DFT results

We ran scalar-relativistic MP2 on an isolated pair of neutral W and Tl atoms (lowest electronic state found, classical scattering by the repulsive part of the potential, by centre-of-mass energy) (remark: not checked against measurements; less sure, as one determinant describes the pair poorly) and found that its momentum transfer cross-section σmt at a collision energy of 100 eV is 5.89 Å² and its momentum transfer cross-section σmt at a collision energy of 300 eV is 3.84 Å².
When the isolated neutral Na–Ba diatomic system (lowest electronic state found, classical scattering, repulsive part of the potential, vs. center-of-mass energy) is calculated with scalar-relativistic PBE0 (remark: not checked against measurements), the momentum transfer cross-section σmt at a collision energy of 100 eV is 3.98 Å², the momentum transfer cross-section σmt at a collision energy of 300 eV is 2.25 Å², the momentum transfer cross-section σmt at a collision energy of 1000 eV is 1.13 Å² and the momentum transfer cross-section σmt at a collision energy of 3000 eV is 0.528 Å².
When an isolated pair of neutral H and Li atoms (lowest electronic state found, classical scattering by the repulsive part of the potential, by centre-of-mass energy) is calculated with scalar-relativistic r2SCAN (remark: not checked against measurements), the momentum transfer cross-section σmt at a collision energy of 100 eV is 0.214 Å² and the momentum transfer cross-section σmt at a collision energy of 300 eV is 0.0570 Å².
We ran scalar-relativistic PBE0 on the isolated neutral W–Re diatomic system (lowest electronic state found, classical scattering, repulsive part of the potential, vs. center-of-mass energy) (remark: not checked against measurements) and found that its momentum transfer cross-section σmt at a collision energy of 100 eV is 4.96 Å², its momentum transfer cross-section σmt at a collision energy of 300 eV is 3.46 Å², its momentum transfer cross-section σmt at a collision energy of 1000 eV is 2.13 Å² and its momentum transfer cross-section σmt at a collision energy of 3000 eV is 1.27 Å².
When the isolated neutral Mo–Ta diatomic system (lowest electronic state found, classical scattering, repulsive part of the potential, vs. center-of-mass energy) is calculated with scalar-relativistic ωB97M-V (remark: not checked against measurements), the momentum transfer cross-section σmt at a collision energy of 100 eV is 4.62 Å², the momentum transfer cross-section σmt at a collision energy of 300 eV is 3.16 Å², the momentum transfer cross-section σmt at a collision energy of 1000 eV is 1.88 Å² and the momentum transfer cross-section σmt at a collision energy of 3000 eV is 1.06 Å².
We ran scalar-relativistic LDA on the isolated neutral Sc–Cu diatomic system (lowest electronic state found, classical scattering, repulsive part of the potential, vs. center-of-mass energy) (remark: not checked against measurements) and found that its momentum transfer cross-section σmt at a collision energy of 100 eV is 3.15 Å², its momentum transfer cross-section σmt at a collision energy of 300 eV is 1.90 Å², its momentum transfer cross-section σmt at a collision energy of 1000 eV is 1.02 Å² and its momentum transfer cross-section σmt at a collision energy of 3000 eV is 0.518 Å².
We ran scalar-relativistic ωB97M-V on the isolated neutral P–Ti diatomic system (lowest electronic state found, classical scattering, repulsive part of the potential, vs. center-of-mass energy) (remark: not checked against measurements) and found that its momentum transfer cross-section σmt at a collision energy of 100 eV is 3.17 Å², its momentum transfer cross-section σmt at a collision energy of 300 eV is 1.88 Å², its momentum transfer cross-section σmt at a collision energy of 1000 eV is 0.850 Å² and its momentum transfer cross-section σmt at a collision energy of 3000 eV is 0.376 Å².
When an isolated pair of neutral Be and Lu atoms (lowest electronic state found, classical scattering by the repulsive part of the potential, by centre-of-mass energy) is calculated with scalar-relativistic LDA (remark: not checked against measurements), the momentum transfer cross-section σmt at a collision energy of 100 eV is 2.34 Å², the momentum transfer cross-section σmt at a collision energy of 300 eV is 1.30 Å², the momentum transfer cross-section σmt at a collision energy of 1000 eV is 0.603 Å² and the momentum transfer cross-section σmt at a collision energy of 3000 eV is 0.266 Å².
When the isolated neutral Li–Pb diatomic system (lowest electronic state found, classical scattering, repulsive part of the potential, vs. center-of-mass energy) is calculated with scalar-relativistic PBE0 (remark: not checked against measurements), the momentum transfer cross-section σmt at a collision energy of 100 eV is 2.46 Å², the momentum transfer cross-section σmt at a collision energy of 300 eV is 1.31 Å², the momentum transfer cross-section σmt at a collision energy of 1000 eV is 0.573 Å² and the momentum transfer cross-section σmt at a collision energy of 3000 eV is 0.241 Å².
We ran scalar-relativistic MP2 on an isolated pair of neutral Ne and Sn atoms (lowest electronic state found, classical scattering by the repulsive part of the potential, by centre-of-mass energy) (remark: not checked against measurements) and found that its momentum transfer cross-section σmt at a collision energy of 100 eV is 3.45 Å², its momentum transfer cross-section σmt at a collision energy of 300 eV is 2.07 Å², its momentum transfer cross-section σmt at a collision energy of 1000 eV is 1.01 Å² and its momentum transfer cross-section σmt at a collision energy of 3000 eV is 0.473 Å².
When the isolated neutral Si–Pd diatomic system (lowest electronic state found, classical scattering, repulsive part of the potential, vs. center-of-mass energy) is calculated with scalar-relativistic CCSD(T) (remark: not checked against measurements; less sure, as one determinant describes the pair poorly), the momentum transfer cross-section σmt at a collision energy of 300 eV is 2.27 Å², the momentum transfer cross-section σmt at a collision energy of 1000 eV is 1.15 Å² and the momentum transfer cross-section σmt at a collision energy of 3000 eV is 0.553 Å².
When the isolated neutral Al–Mn diatomic system (lowest electronic state found, classical scattering, repulsive part of the potential, vs. center-of-mass energy) is calculated with scalar-relativistic r2SCAN (remark: not checked against measurements), the momentum transfer cross-section σmt at a collision energy of 100 eV is 2.97 Å², the momentum transfer cross-section σmt at a collision energy of 300 eV is 1.73 Å², the momentum transfer cross-section σmt at a collision energy of 1000 eV is 0.789 Å² and the momentum transfer cross-section σmt at a collision energy of 3000 eV is 0.359 Å².
When an isolated Mg⁰–Mg⁰ atom pair (lowest electronic state found, classical scattering, repulsive part of the potential, vs. center-of-mass energy) is calculated with scalar-relativistic LDA (remark: not checked against measurements), the momentum transfer cross-section σmt at a collision energy of 100 eV is 2.37 Å², the momentum transfer cross-section σmt at a collision energy of 300 eV is 1.32 Å², the momentum transfer cross-section σmt at a collision energy of 1000 eV is 0.530 Å² and the momentum transfer cross-section σmt at a collision energy of 3000 eV is 0.211 Å².
We ran scalar-relativistic ωB97M-V on an isolated pair of neutral Br and Bi atoms (lowest electronic state found, classical scattering by the repulsive part of the potential, by centre-of-mass energy) (remark: not checked against measurements) and found that its momentum transfer cross-section σmt at a collision energy of 100 eV is 5.52 Å², its momentum transfer cross-section σmt at a collision energy of 300 eV is 3.50 Å², its momentum transfer cross-section σmt at a collision energy of 1000 eV is 1.98 Å² and its momentum transfer cross-section σmt at a collision energy of 3000 eV is 1.08 Å².
We ran scalar-relativistic Hartree-Fock on the isolated neutral Zn–Se diatomic system (lowest electronic state found, classical scattering, repulsive part of the potential, vs. center-of-mass energy) (remark: not checked against measurements) and found that its momentum transfer cross-section σmt at a collision energy of 100 eV is 3.70 Å², its momentum transfer cross-section σmt at a collision energy of 300 eV is 2.34 Å², its momentum transfer cross-section σmt at a collision energy of 1000 eV is 1.33 Å² and its momentum transfer cross-section σmt at a collision energy of 3000 eV is 0.679 Å².
When the isolated neutral Ne–Sb diatomic system (lowest electronic state found, classical scattering, repulsive part of the potential, vs. center-of-mass energy) is calculated with scalar-relativistic PBE0 (remark: not checked against measurements), the momentum transfer cross-section σmt at a collision energy of 100 eV is 3.45 Å², the momentum transfer cross-section σmt at a collision energy of 300 eV is 2.09 Å², the momentum transfer cross-section σmt at a collision energy of 1000 eV is 1.02 Å² and the momentum transfer cross-section σmt at a collision energy of 3000 eV is 0.477 Å².
We ran scalar-relativistic CCSD(T) on the isolated neutral Cl–Ca diatomic system (lowest electronic state found, classical scattering, repulsive part of the potential, vs. center-of-mass energy) (remark: not checked against measurements; less sure, as one determinant describes the pair poorly) and found that its momentum transfer cross-section σmt at a collision energy of 1000 eV is 0.902 Å² and its momentum transfer cross-section σmt at a collision energy of 3000 eV is 0.391 Å².
When the isolated neutral P–Pb diatomic system (lowest electronic state found, classical scattering, repulsive part of the potential, vs. center-of-mass energy) is calculated with scalar-relativistic r2SCAN (remark: not checked against measurements), the momentum transfer cross-section σmt at a collision energy of 100 eV is 4.35 Å², the momentum transfer cross-section σmt at a collision energy of 300 eV is 2.68 Å², the momentum transfer cross-section σmt at a collision energy of 1000 eV is 1.44 Å² and the momentum transfer cross-section σmt at a collision energy of 3000 eV is 0.726 Å².
We ran scalar-relativistic MP2 on an isolated pair of neutral Ne and Se atoms (lowest electronic state found, classical scattering by the repulsive part of the potential, by centre-of-mass energy) (remark: not checked against measurements) and found that its momentum transfer cross-section σmt at a collision energy of 100 eV is 2.75 Å², its momentum transfer cross-section σmt at a collision energy of 300 eV is 1.67 Å², its momentum transfer cross-section σmt at a collision energy of 1000 eV is 0.808 Å² and its momentum transfer cross-section σmt at a collision energy of 3000 eV is 0.365 Å².
We ran scalar-relativistic PBE0 on an isolated pair of neutral Be and S atoms (lowest electronic state found, classical scattering by the repulsive part of the potential, by centre-of-mass energy) (remark: not checked against measurements) and found that its momentum transfer cross-section σmt at a collision energy of 100 eV is 1.67 Å², its momentum transfer cross-section σmt at a collision energy of 300 eV is 0.791 Å², its momentum transfer cross-section σmt at a collision energy of 1000 eV is 0.311 Å² and its momentum transfer cross-section σmt at a collision energy of 3000 eV is 0.104 Å².
We ran scalar-relativistic r2SCAN on the isolated neutral Cl–Ar diatomic system (lowest electronic state found, classical scattering, repulsive part of the potential, vs. center-of-mass energy) (remark: not checked against measurements) and found that its momentum transfer cross-section σmt at a collision energy of 100 eV is 3.44 Å², its momentum transfer cross-section σmt at a collision energy of 300 eV is 1.98 Å², its momentum transfer cross-section σmt at a collision energy of 1000 eV is 0.860 Å² and its momentum transfer cross-section σmt at a collision energy of 3000 eV is 0.370 Å².
We ran scalar-relativistic CCSD(T) on the isolated neutral Ne–Pt diatomic system (lowest electronic state found, classical scattering, repulsive part of the potential, vs. center-of-mass energy) (remark: not checked against measurements) and found that its momentum transfer cross-section σmt at a collision energy of 100 eV is 3.41 Å², its momentum transfer cross-section σmt at a collision energy of 300 eV is 2.09 Å², its momentum transfer cross-section σmt at a collision energy of 1000 eV is 1.08 Å² and its momentum transfer cross-section σmt at a collision energy of 3000 eV is 0.539 Å².
When the isolated neutral P–Se diatomic system (lowest electronic state found, classical scattering, repulsive part of the potential, vs. center-of-mass energy) is calculated with scalar-relativistic ωB97M-V (remark: not checked against measurements), the momentum transfer cross-section σmt at a collision energy of 100 eV is 3.58 Å², the momentum transfer cross-section σmt at a collision energy of 300 eV is 2.05 Å², the momentum transfer cross-section σmt at a collision energy of 1000 eV is 1.02 Å² and the momentum transfer cross-section σmt at a collision energy of 3000 eV is 0.479 Å².
When the isolated neutral O–Zr diatomic system (lowest electronic state found, classical scattering, repulsive part of the potential, vs. center-of-mass energy) is calculated with scalar-relativistic r2SCAN (remark: not checked against measurements), the momentum transfer cross-section σmt at a collision energy of 100 eV is 2.54 Å², the momentum transfer cross-section σmt at a collision energy of 300 eV is 1.59 Å², the momentum transfer cross-section σmt at a collision energy of 1000 eV is 0.786 Å² and the momentum transfer cross-section σmt at a collision energy of 3000 eV is 0.351 Å².
When an isolated pair of neutral Co and Rb atoms (lowest electronic state found, classical scattering by the repulsive part of the potential, by centre-of-mass energy) is calculated with scalar-relativistic LDA (remark: not checked against measurements), the momentum transfer cross-section σmt at a collision energy of 100 eV is 3.63 Å², the momentum transfer cross-section σmt at a collision energy of 300 eV is 2.33 Å², the momentum transfer cross-section σmt at a collision energy of 1000 eV is 1.32 Å² and the momentum transfer cross-section σmt at a collision energy of 3000 eV is 0.675 Å².
We ran scalar-relativistic ωB97M-V on the isolated neutral Mg–Pd diatomic system (lowest electronic state found, classical scattering, repulsive part of the potential, vs. center-of-mass energy) (remark: not checked against measurements) and found that its momentum transfer cross-section σmt at a collision energy of 100 eV is 3.58 Å², its momentum transfer cross-section σmt at a collision energy of 300 eV is 2.13 Å², its momentum transfer cross-section σmt at a collision energy of 1000 eV is 1.05 Å² and its momentum transfer cross-section σmt at a collision energy of 3000 eV is 0.503 Å².
We ran scalar-relativistic PBE0 on the isolated neutral Al–I diatomic system (lowest electronic state found, classical scattering, repulsive part of the potential, vs. center-of-mass energy) (remark: not checked against measurements) and found that its momentum transfer cross-section σmt at a collision energy of 100 eV is 4.20 Å², its momentum transfer cross-section σmt at a collision energy of 300 eV is 2.42 Å², its momentum transfer cross-section σmt at a collision energy of 1000 eV is 1.23 Å² and its momentum transfer cross-section σmt at a collision energy of 3000 eV is 0.577 Å².
We ran scalar-relativistic Hartree-Fock on an isolated Na⁰–Na⁰ atom pair (lowest electronic state found, classical scattering, repulsive part of the potential, vs. center-of-mass energy) (remark: not checked against measurements) and found that its momentum transfer cross-section σmt at a collision energy of 100 eV is 2.32 Å², its momentum transfer cross-section σmt at a collision energy of 300 eV is 1.17 Å², its momentum transfer cross-section σmt at a collision energy of 1000 eV is 0.469 Å² and its momentum transfer cross-section σmt at a collision energy of 3000 eV is 0.187 Å².
We ran scalar-relativistic r2SCAN on the isolated neutral Mo–Bi diatomic system (lowest electronic state found, classical scattering, repulsive part of the potential, vs. center-of-mass energy) (remark: not checked against measurements) and found that its momentum transfer cross-section σmt at a collision energy of 100 eV is 5.93 Å², its momentum transfer cross-section σmt at a collision energy of 300 eV is 3.75 Å², its momentum transfer cross-section σmt at a collision energy of 1000 eV is 2.12 Å² and its momentum transfer cross-section σmt at a collision energy of 3000 eV is 1.18 Å².
When an isolated pair of neutral Mo and Pd atoms (lowest electronic state found, classical scattering by the repulsive part of the potential, by centre-of-mass energy) is calculated with scalar-relativistic MP2 (remark: not checked against measurements; less sure, as one determinant describes the pair poorly), the momentum transfer cross-section σmt at a collision energy of 100 eV is 4.58 Å², the momentum transfer cross-section σmt at a collision energy of 300 eV is 3.05 Å², the momentum transfer cross-section σmt at a collision energy of 1000 eV is 1.79 Å² and the momentum transfer cross-section σmt at a collision energy of 3000 eV is 0.970 Å².
We ran scalar-relativistic CCSD(T) on the isolated neutral F–Bi diatomic system (lowest electronic state found, classical scattering, repulsive part of the potential, vs. center-of-mass energy) (remark: not checked against measurements) and found that its momentum transfer cross-section σmt at a collision energy of 100 eV is 3.56 Å², its momentum transfer cross-section σmt at a collision energy of 300 eV is 2.18 Å², its momentum transfer cross-section σmt at a collision energy of 1000 eV is 1.11 Å² and its momentum transfer cross-section σmt at a collision energy of 3000 eV is 0.542 Å².
When the isolated neutral Be–I diatomic system (lowest electronic state found, classical scattering, repulsive part of the potential, vs. center-of-mass energy) is calculated with scalar-relativistic ωB97M-V (remark: not checked against measurements), the momentum transfer cross-section σmt at a collision energy of 100 eV is 2.72 Å², the momentum transfer cross-section σmt at a collision energy of 300 eV is 1.43 Å² and the momentum transfer cross-section σmt at a collision energy of 1000 eV is 0.626 Å².